Simulation summary

According to rev-vdW-DF2//r2SCAN+rVV10, the reaction O-SiH(NMe2)2* + H2O → O-SiH(NMe2)(OH)* + HNMe2 (co-reactant's ligand exchange; following O-H* + SiH(NMe2)3 → O-SiH(NMe2)2* + HNMe2; the grafted Si is bonded to one O of the surface) on hydroxylated HfO2(-111) of the monoclinic phase, with 2.3 terminal and 2.3 bridging OH groups per nm² (1.31 nm² surface cell) (remark: r2SCAN+rVV10 missed its lab check on barriers; a higher saddle may lie on the way; the barrier may be largely the molecule's release from another site) has a transition-state energy above the adsorbed reactants of 1.07 eV and a relative energy of the TS (separated reactants = 0) of -0.18 eV.
At the r2SCAN+rVV10 level, the band of the antisymmetric deformation of CH3 bonded to Si (4 modes per cell) at the reacting site after the step O-H* + SiMe3(NC4H8) → O-SiMe2(NC4H8)* + CH4 on SiO2 (amorphous, surface OH: 4.1 nm⁻²) (1.5 nm² supercell) (remark: such values missed their lab check in r2SCAN+rVV10; one small patch, and a learned potential made the glass; the product may have lower forms) shows a harmonic frequency ω of the band's lowest-frequency mode of 1427 1/cm and a position of the band's highest-lying mode in the harmonic approximation of 1448 1/cm.
According to optB86b-vdW on r2SCAN geometries, vacancy-mediated migration of La in Ru2Al3 (I4/mmm) (occupying the Ru lattice site, associated with a missing Ru atom) (remark: not checked against measurements) has an Eb(solute–vacancy), with Eb > 0 for attraction of 1.65 eV.
At the r2SCAN with a full core hole level, an O atom (of a hydroxyl; neighbours Zn at 2.05 Å (which has 5 O), Zn at 2.06 Å (4 O), In at 2.37 Å (5 O); H at 0.966 Å; 0.97 Å from the defect) at interstitial H (charge +1; as a hydroxyl; nearest metals Zn at 2.5 Å, Zn at 2.6 Å, In at 2.8 Å, Zn at 2.8 Å and Zn at 2.9 Å) in amorphous InGaZnO_x (In/Ga/Zn molar ratio 1/1/2) (remark: such values missed their lab check; a learned potential made the glass) shows an O K-edge absorption onset shift relative to the same atom without the defect of 1.79 eV and a shift of the intensity-weighted mean energy of the O K-edge absorption vs. the same atom with the defect absent of 0.90 eV.
At the HSE06 on r2SCAN geometries level, an O atom (bonded to 1 In and 3 Ga at 1.91 to 2.32 Å) in amorphous indium-gallium oxide (1:2 In:Ga) (quenched structure 7, no defects) (remark: such values missed their lab check; a learned potential made the glass) shows a C_Q(¹⁷O) of 3.04 MHz.
According to PBEsol ΔSCF on r2SCAN geometries, the Zr–In complex (Zr_Ga–In_Ga) in monoclinic gallia (charge +1, on the Ga site with 6 O at 1.94 to 2.07 Å, atom: In with 6 O at 2.06 to 2.23 Å, part of the defect) (remark: such values missed their lab check, which had only other elements) has an In 3d binding energy minus that of indium substituting for gallium in charge state 0 of 0.39 eV.
At the r²SCAN level, GaSb (F-43m) (in tension along [221], other stresses relaxed) shows a lateral strain ε_lat parallel to [1-10] at 15% axial extension of -0.3 %, a lateral strain ε_lat parallel to [1-10] at 17.5% axial extension of -0.3 %, a lateral strain ε_lat parallel to [1-10] at 20% axial extension of -0.2 %, a lateral strain ε_lat parallel to [1-10] at 21.2% axial extension of -0.2 % and a lateral strain ε_lat parallel to [1-10] at 22.5% axial extension of -0.1 %.
At the GGA-PBEsol level, a 2-atom Pd cluster on 4H-SiC(0001), with one H on each top Si atom (lowest form found, including any reaction with the surface) (remark: the same calculation in r2SCAN+rVV10 missed its lab check; it reacts with the surface, and a lower structure may well be missing) shows an energy gain per atom on clustering of isolated adatoms (positive if clustering is favourable) of 0.44 eV, an energy per atom relative to the bulk metal of 0.96 eV and an Eb = (E_slab + n E_atom − E_cluster/slab)/n of 3.48 eV.
According to B3LYP-D4/C-PCM with no outer waters, aqueous [WO2(C6H4NO2)(OH)2]⁻ (distorted octahedral, singlet, ligand bound by 1 carboxyl O and 1 ring N; ligand, in any protonation state: picolinate) has a bond distance between the tungsten centre and the carboxyl O donor atom of 2.208 Å, a r(W–N_ring) of 2.366 Å, a W–O_oxo distance of 1.748 Å and a tungsten–hydroxide bond length of 1.964 Å.
At the GGA-PBEsol level, perovskite-type CaTiO3 in which cerium replaces 1 of the titanium atoms in 8 formula units (relaxed to zero stress, space group P1, pseudocubic lattice a ≤ b ≤ c) (remark: the same calculation in r2SCAN+rVV10 missed its lab check; the cell is polar, so this may be a frozen ferroelectric's response) shows an ω_soft (E ∥ a) of 106 1/cm, a soft TO mode frequency for E ∥ b of 106 1/cm, a soft phonon frequency for polarization along c of 116 1/cm, a fraction of the a-axis ionic permittivity due to the soft mode of 0.17, a relative contribution of the soft mode to the lattice dielectric constant along b of 0.17 and a ratio of the soft-mode dielectric strength to the ionic permittivity along c of 0.12.
According to transition-state theory with Eckart tunneling on PW6B95-D3(BJ)//ωB97X-D3(BJ), the bimolecular oxidative-addition reaction between PtCl2(CO)2(g) and H2S(g) producing PtH(SH)Cl2(CO)2(g) (remark: the same calculation in ωB97M-V missed its lab check on rates; may be far slower at low pressure) has a base-10 logarithm of the limiting high-pressure rate constant k∞ in cm³ molecule⁻¹ s⁻¹ at 100 °C of -35.9, a base-10 logarithm of the limiting high-pressure rate constant k∞ in cm³ molecule⁻¹ s⁻¹ at 200 °C of -31.1, a base-10 logarithm of the limiting high-pressure rate constant k∞ in cm³ molecule⁻¹ s⁻¹ at 300 °C of -28.0 and a base-10 logarithm of the limiting high-pressure rate constant k∞ in cm³ molecule⁻¹ s⁻¹ at 400 °C of -25.7.
According to HISS, the S–Pt complex (S_Si–Pt_Si) in diamond cubic silicon (Fd-3m) (net magnetization 1 μB (q = -1), 0 μB (q = -2), metastable geometry for q = -1) (remark: it has rearranged away from the named sites; one charge is never the lowest (negative U); such values missed their lab check) has a structural relaxation energy of the q = -1 state from the atomic positions of the q = -2 state of 0.20 eV, a HR factor, q = -1, starting at the q = -2 geometry of 17, an effective phonon frequency ħΩ for charge state -1 in the -1/-2 configuration coordinate diagram of 11 meV, a structural relaxation energy of the q = -2 state from the atomic positions of the q = -1 state of 0.40 eV, a HR factor, q = -2, starting at the q = -1 geometry of 28 and an effective phonon frequency ħΩ for charge state -2 in the -1/-2 configuration coordinate diagram of 15 meV.